reaction NH3* → NH2* + H* on Ru(0001) precovered with 1.3 chd per nm², 1.59 nm² cell, chd: 1,3-cyclohexadiene by RPBE//rev-vdW-DF2 (remark: not checked against measurements; the search may have missed a lower arrangement of the layer) -> energy of reaction with all species adsorbed separately -0.04 eV